Simulation summary

* lanthanum zinc oxide (La3ZnO) [Imma]: PBEsol density of states within about 0.4 eV of the Fermi level 0.742 states/eV per atom
* AgPdAl3 [P3m1]: optB88-vdW density of states within about 0.4 eV of the Fermi level 0.203 states/eV per atom
* Ca6RhPt [P-31c]: MS-PBEl density of states within about 0.4 eV of the Fermi level 0.544 states/eV per atom
* γ′-Ni3Al [Pm-3m], Ge substituting for Ni, 1 in 24: PBEsol density of states within about 0.4 eV of the Fermi level 0.891 states/eV per atom, net spin moment of the cell 0.007 μB, largest spin moment on one atom 0.001 μB
* Co-Pt-Ni compound CoPt4Ni4 [I4/mmm], Ag-on-Ni substitution, substitution level 1/12: HSE12 (remark: doubtful: the cells may be in different spin or electronic states, so their differences needn't come from the stated change) density of states within about 0.4 eV of the Fermi level 0.329 states/eV per atom, spin polarisation near the Fermi level -18.71 %, net spin moment of the cell 23.29 μB
* Au2ClF3 [C2]: rVV10 density of states within about 0.4 eV of the Fermi level 0.421 states/eV per atom, shear modulus (Hill average) 7.05 GPa, Young's modulus (Hill average) 19.89 GPa, energy of mixing from AuF2 and AuCl2 in the Cmce structure -4.379 meV/atom, Poisson's ratio (Hill average) 0.411
* WRu5Si4 [P4/mmm], Pd substituting for Ru (8-fold site), 10% Pd: HSE06 density of states within about 0.4 eV of the Fermi level 0.241 states/eV per atom
* Cr3GeC [Cmcm]: HSE06 (remark: doubtful: the cell isn't fully relaxed) density of states within about 0.4 eV of the Fermi level 0.284 states/eV per atom, spin polarisation near the Fermi level 1.74 %, largest spin moment on one atom 3.153 μB
* Pt-Cu compound Pt2Cu3 [C2/m], neutral Cu vacancy (site 2 of 2), 30-atom simulation cell: HSE06 density of states within about 0.4 eV of the Fermi level 0.351 states/eV per atom
* Fe-Sn compound Fe5Sn3 [Cmmm]: PBEsol density of states within about 0.4 eV of the Fermi level 1.055 states/eV per atom, spin polarisation near the Fermi level -45.79 %, largest spin moment on one atom 2.651 μB [lab value: Fe5Sn3 (B8_2, P63/mmc): ordered moment = 2.1 μB (for Fe, 77 K)]
* Zr-Ir compound ZrIr7 [Fm-3m], neutral Ir vacancy (next to 10 Ir and 2 Zr), 32-atom simulation cell: r²SCAN+SOC density of states within about 0.4 eV of the Fermi level 0.743 states/eV per atom
* La-Pt-Pd-In compound LaPtPdIn [P-6m2], Ni-on-Pt substitution, substitution level 1/8: BLYP density of states within about 0.4 eV of the Fermi level 0.505 states/eV per atom
* TiPtSe3Te [P3m1], neutral antisite Se on the Te sublattice, 24-atom simulation cell: optB86b-vdW density of states within about 0.4 eV of the Fermi level 0.460 states/eV per atom
* Nb-Pt-Pd compound Nb2PtPd9 [P4/mmm], neutral Nb vacancy, 24-atom simulation cell: HSE06 (remark: doubtful) density of states within about 0.4 eV of the Fermi level 0.448 states/eV per atom
* Zr4NbZn3 [P4/mmm]: HSE03 density of states within about 0.4 eV of the Fermi level 0.738 states/eV per atom
* Zr3C2Si [P63/mmc], Ge-on-Si substitution, substitution level 1/8: r²SCAN density of states within about 0.4 eV of the Fermi level 0.279 states/eV per atom